{"formula": "K2BaTa2O7", "sg": "I4/mmm", "xc": "DFT (LDA)", "harmonic mean of the directional hole effective masses [m_0]": 1.633}
{"formula": "CsRbLi4Bi2", "sg": "Pmm2", "xc": "mBJ", "remark": "doubtful", "harmonic mean of the directional hole effective masses [m_0]": 0.398}
{"formula": "magnesium gallate (MgGa2O4)", "sg": "Cmcm", "xc": "r2SCAN+D4", "remark": "doubtful", "harmonic mean of the directional hole effective masses [m_0]": 1.546}
{"formula": "InAl4N5", "sg": "Imm2", "xc": "DFT (r2SCAN)", "harmonic mean of the directional hole effective masses [m_0]": 1.110}
{"formula": "Be2Mg2STe3", "sg": "Pmm2", "xc": "DFT-PBEsol", "harmonic mean of the directional hole effective masses [m_0]": 0.388, "VRH shear modulus G [GPa]": 19.41, "E_Hill [GPa]": 51.78, "VRH Poisson's ratio": 0.334, "longitudinal sound velocity vl (polycrystalline) [km s⁻¹]": 4.391}
{"formula": "NaIrTe2", "sg": "P-3m1", "xc": "DFT (r2SCAN)", "harmonic mean of the directional hole effective masses [m_0]": 0.570}
{"formula": "KGeP", "sg": "P63mc", "xc": "DFT (r2SCAN)", "harmonic mean of the directional hole effective masses [m_0]": 0.400}
{"formula": "Pb3ZnSTe3", "sg": "Amm2", "xc": "MS1", "remark": "doubtful", "harmonic mean of the directional hole effective masses [m_0]": 0.469}
{"formula": "MgZn3Si4O12", "sg": "C2", "xc": "DFT-PBEsol", "harmonic mean of the directional hole effective masses [m_0]": 1.800, "maximum phonon frequency at Γ (simulation cell) [1/cm]": 1099, "ΔH_mix relative to ZnSiO3 (Ibam) and MgSiO3 (Ibam) [meV per atom]": -2.185}
{"formula": "HfSnGe2O8", "sg": "Cm", "xc": "DFT-PBEsol", "harmonic mean of the directional hole effective masses [m_0]": 5.892, "VRH shear modulus G [GPa]": 62.37, "E_Hill [GPa]": 167.4, "VRH Poisson's ratio": 0.342, "longitudinal sound velocity vl (polycrystalline) [km s⁻¹]": 6.323}
{"formula": "SrGeS2", "sg": "R-3m", "xc": "DFT (LDA)", "harmonic mean of the directional hole effective masses [m_0]": 0.405}
{"formula": "Rb2CaMgSb2", "sg": "P-4m2", "xc": "optB88-vdW", "remark": "doubtful", "harmonic mean of the directional hole effective masses [m_0]": 0.852}
{"formula": "K2PbZnF6", "sg": "Fm-3m", "xc": "LAK", "harmonic mean of the directional hole effective masses [m_0]": 0.858}
{"formula": "InAl2PAs2", "sg": "I-4m2", "xc": "r2SCAN+D3(BJ)", "harmonic mean of the directional hole effective masses [m_0]": 0.252}
{"formula": "ScVO4", "sg": "Cmcm", "xc": "DFT-PBEsol", "remark": "doubtful", "harmonic mean of the directional hole effective masses [m_0]": 1.921}
{"formula": "CsNaS", "sg": "R-3m", "xc": "DFT (r2SCAN)", "remark": "doubtful", "harmonic mean of the directional hole effective masses [m_0]": 4.318}